Calculated properties

Calculations on wurtzite CdSe (pressurized to 4 GPa) with PBEsol yield a lowest zone-centre optic mode frequency (negative when imaginary) of 22.61 cm^-1.
With r2SCAN, we obtain for hexagonal MoW$_2$TaP$_4$ (P$\bar{6}$m2) an electrical resistivity at 300 K of 18.1 μΩ·cm.
With PBEsol, we obtain for tetragonal CuCo$_3$ (P4/mmm) an average volume per atom of 10.6 Å3/atom.
With HSE06, we obtain for MgLaCu (P4/nmm) a density of electronic states g(E) within roughly 0.2 eV on either side of the Fermi level of 0.611 states/eV per atom.
With M05-2X, we obtain for AlInS2Se (Cc) a calculated energy band gap of 5.36 eV.
With HSE06, we obtain for rhombohedral LiScO$_2$ (R$\bar{3}$m) an average volume per atom of 12.5 Å3/atom.
With MACE-MPA-0 (machine-learned potential), we obtain for orthorhombic NiPtRu$_2$ (Pmm2) an average volume per atom of 13.7 Å3/atom.
With optB88-vdW, we obtain for tetragonal Mg$_2$LiNTe (P4/mmm) a formation energy per atom of -1.00 eV per atom.